Task: estimate the GGA-PBE result for a (11-20) slab of Ni<sub>2</sub>AsI (space group P-6m2) (7.5 Å thick).
Answer: density of states within about 0.2 eV of the Fermi level 0.630 states/eV per atom

Task: estimate the PBEsol+D3 result for a (11-20) slab of CdZn<sub>3</sub>O<sub>4</sub> (space group P3m1) (6.7 Å thick).
Answer: ionization potential 5.76 eV

Task: estimate the GGA-PBEsol result for a (001) slab of ZrNb<sub>2</sub>CN<sub>2</sub> (space group I4/mmm) (13.3 Å thick).
Answer: mean distance to the nearest neighbour 2.161 Å, distance between the film's outermost nuclei 11.25 Å and shortest distance between two atoms 2.029 Å

Q: What does PET-MAD-S 1.6 (machine-learned potential) give for the V<sub>Sn</sub><sup>×</sup> defect in SnGe<sub>7</sub>Si<sub>2</sub> (space group Cm) (40-atom host supercell, chemical potentials taken from the elemental phases)?
A: The defect formation energy is 2.24 eV.

Task: estimate the GGA-PBEsol result for a (001) slab of SbTe<sub>2</sub>I (space group Pmma) (17.0 Å thick).
Answer: work function 4.98 eV

Task: estimate the GGA-PBEsol result for the (11-20) surface of ScAlO3 (space group R3c) (7.6 Å film).
Answer: mean distance to the nearest neighbour 1.895 Å, distance between the film's outermost nuclei 6.645 Å and shortest distance between two atoms 1.806 Å

Q: What does LDA give for the (110) surface of Mo (space group Im-3m) (11.1 Å film) (remark: doubtful: it includes the strain energy of another functional's geometry)?
A: The surface energy is 3.18 J/m².
As measured, Mo (Im-3m) has a mean surface energy of 2.6 J/m².

Task: estimate the GGA-PBEsol result for the (001) surface of LaNbO4 (space group I41/a) (5.8 Å film).
Answer: electron affinity 2.63 eV

Q: What does GGA-PBE give for a (010) slab of CoNiGeSi (space group Pmc2<sub>1</sub>) (5.9 Å thick)?
A: The mean distance to the nearest neighbour is 2.268 Å, the distance between the film's outermost nuclei is 4.546 Å and the shortest distance between two atoms is 2.233 Å.

Q: What does LDA give for GeSi<sub>2</sub>N<sub>4</sub> (space group P2<sub>1</sub>/m)?
A: The calculated widest gap near the Fermi level is 3.463 eV and the calculated gap between filled and empty levels is 3.463 eV.

Q: What does GFN1-xTB (tight binding) give for CuAg<sub>3</sub>Cl<sub>4</sub> (space group P-43m)?
A: The highest zone-centre vibration of the computed cell is 246.0 cm⁻¹ and the energy of mixing from CuCl and AgCl in the F-43m structure is -8.449 meV/atom.

Q: What does GGA-PBEsol give for Ir<sub>3</sub>Ru (space group Imm2)?
A: The mean distance from Ir to its 12 nearest neighbours is 2.701 Å.